Computed values

Formula; Symmetry; Functional; Result
ThOI; R-3m, No. 166; r²SCAN+rVV10 shifted to the HSE06 gap; "refractive index at 589 nm (across c) 3.05; refractive index at 589 nm (along c) 1.93"
Sr4RhBr5; C2/m, No. 12; r²SCAN+rVV10 shifted to the HSE06 gap; "refractive index at 589 nm (along b) 1.74; refractive index at 589 nm (at 41° from a) 2.73; refractive index at 589 nm (at 23° from c) 2.94"
RbNiRhS3; P2_1/m, No. 11; r²SCAN shifted to the HSE06 gap; "refractive index at 589 nm (at 18° from a) 2.63; refractive index at 589 nm (along b) 3.99; refractive index at 589 nm (at 44° from c) 4.37"
CsHo3Te5; Pnma, No. 62; r²SCAN+rVV10 shifted to the HSE06 gap; "refractive index at 589 nm (along a) 3.18; refractive index at 589 nm (along b) 3.19; refractive index at 589 nm (along c) 3.08"
C15H13NO2; P-1; r²SCAN+rVV10 shifted to the HSE06 gap; "refractive index at 589 nm (at 18° from a) 1.64; refractive index at 589 nm (at 38° from b) 2.01; refractive index at 589 nm (at 53° from b) 3.68"
yttrium chromate(VI); P-1, No. 2; r²SCAN shifted to the HSE06 gap; "refractive index at 589 nm (at 42° from b) 2.30; refractive index at 589 nm (at 47° from a) 2.34; refractive index at 589 nm (at 43° from c) 2.35"
GdScO2; R-3m, No. 166; r²SCAN shifted to the HSE06 gap; "refractive index at 589 nm (across c) 1.89; refractive index at 589 nm (along c) 2.78"
KPbBiSe3; P2_1/m, No. 11; r²SCAN+rVV10 shifted to the HSE06 gap; "refractive index at 589 nm (at 31° from a) 3.76; refractive index at 589 nm (along b) 4.35; refractive index at 589 nm (at 34° from c) 4.39"
Cs2Pa3ReO12; R-3m, No. 166; r²SCAN shifted to the HSE06 gap; "refractive index at 589 nm (across c) 2.11; refractive index at 589 nm (along c) 2.09"
Li2PbHgBr6; R3, No. 146; r²SCAN+rVV10 shifted to the HSE06 gap; "refractive index at 589 nm (across c) 2.25; refractive index at 589 nm (along c) 2.19"
Ba2AlNbS6; R-3m, No. 166; r²SCAN shifted to the HSE06 gap; "refractive index at 589 nm (across c) 4.25; refractive index at 589 nm (along c) 4.19"
PbS3; P2_1/m, No. 11; r²SCAN shifted to the HSE06 gap+SOC; "refractive index at 589 nm (along b) 3.54; refractive index at 589 nm (at 4° from c) 3.43; refractive index at 589 nm (nearly perpendicular to the bc plane) 3.65"
double perovskite La2NiIrO6; -; r²SCAN+U shifted to the HSE06 gap; "refractive index at 589 nm (along b) 1.74; refractive index at 589 nm (along c) 1.88; refractive index at 589 nm (perpendicular to the bc plane) 1.93"
Na3Dy2HoS6; C2/m, No. 12; r²SCAN shifted to the HSE06 gap; "refractive index at 589 nm (perpendicular to the ab plane) 2.22; refractive index at 589 nm (along a) 2.36; refractive index at 589 nm (along b) 2.36"
CsRb2PuF6; P21/c; r²SCAN shifted to the HSE06 gap; "refractive index at 589 nm (along b) 1.46; refractive index at 589 nm (nearly perpendicular to the ab plane) 1.46; refractive index at 589 nm (at 4° from a) 1.47"
brownmillerite-type Ca2MnFeO5; -; r²SCAN+U shifted to the HSE06 gap; "refractive index at 589 nm (along a) 2.09; refractive index at 589 nm (along b) 2.11; refractive index at 589 nm (along c) 2.10"
C12H14FeN4O6; P-1; r²SCAN+rVV10 shifted to the HSE06 gap; "refractive index at 589 nm (at 10° from c) 1.35; refractive index at 589 nm (at 57° from a) 1.55; refractive index at 589 nm (at 33° from b) 2.01"
WMoSe4; Cmm2, No. 35; r²SCAN+rVV10 shifted to the HSE06 gap; "refractive index at 589 nm (along a) 4.68; refractive index at 589 nm (along b) 3.25; refractive index at 589 nm (along c) 4.65"
Na4LaCe3S8; R-3m, No. 166; r²SCAN shifted to the HSE06 gap; "refractive index at 589 nm (across c) 2.17; refractive index at 589 nm (along c) 2.04"
PrY3S6; P2_1/m, No. 11; r²SCAN shifted to the HSE06 gap; "refractive index at 589 nm (at 4° from a) 2.62; refractive index at 589 nm (along b) 2.65; refractive index at 589 nm (nearly perpendicular to the ab plane) 2.66"
C7H8N2O; P21; r²SCAN+rVV10 shifted to the HSE06 gap; "refractive index at 589 nm (along b) 1.74; refractive index at 589 nm (at 17° from a) 1.76; refractive index at 589 nm (at 23° from c) 1.89"
potassium hexafluororhodate(IV); P-3m1, No. 164; r²SCAN shifted to the HSE06 gap; "refractive index at 589 nm (across c) 1.73; refractive index at 589 nm (along c) 1.63"
Ag5Co2F12; C2/m, No. 12; r²SCAN+U shifted to the HSE06 gap; "refractive index at 589 nm (at 43° from c) 2.10; refractive index at 589 nm (at 24° from a) 2.66; refractive index at 589 nm (along b) 2.64"
C14H20BClFeOSn; P-1; r²SCAN+rVV10 shifted to the HSE06 gap; "refractive index at 589 nm (at 47° from c) 1.72; refractive index at 589 nm (at 46° from b) 1.74; refractive index at 589 nm (at 10° from a) 1.82"
Li3In(AsO4)2; C2/m, No. 12; r²SCAN shifted to the HSE06 gap; "refractive index at 589 nm (along b) 1.77; refractive index at 589 nm (at 22° from c) 1.77; refractive index at 589 nm (at 22° from a) 1.81"
RbSnPO4; P2_1/m, No. 11; r²SCAN shifted to the HSE06 gap; "refractive index at 589 nm (along c) 1.68; refractive index at 589 nm (perpendicular to the bc plane) 1.72; refractive index at 589 nm (along b) 1.73"
Tl2Ce2US6; C2/m, No. 12; r²SCAN+rVV10 shifted to the HSE06 gap; "refractive index at 589 nm (perpendicular to the ab plane) 2.27; refractive index at 589 nm (along a) 2.36; refractive index at 589 nm (along b) 2.46"
FrLiS; P4/nmm; r²SCAN+rVV10 shifted to the HSE06 gap; "refractive index at 589 nm (across c) 2.18; refractive index at 589 nm (along c) 2.17"
CsMnCl4; C2/m, No. 12; r²SCAN+U+rVV10 shifted to the HSE06 gap; "refractive index at 589 nm (along a) 1.74; refractive index at 589 nm (at 3° from b) 2.06; refractive index at 589 nm (perpendicular to the ab plane) 2.27"
BaNbVO6; P3, No. 143; r²SCAN shifted to the HSE06 gap; "refractive index at 589 nm (across c) 2.23; refractive index at 589 nm (along c) 1.98"
BaCuPaS4; P2_1/m, No. 11; r²SCAN shifted to the HSE06 gap; "refractive index at 589 nm (along b) 2.98; refractive index at 589 nm (at 42° from c) 3.15; refractive index at 589 nm (at 23° from a) 3.53"
La2SiAt2; P-3m1; r²SCAN shifted to the HSE06 gap+SOC; "refractive index at 589 nm (across c) 2.04; refractive index at 589 nm (along c) 2.94"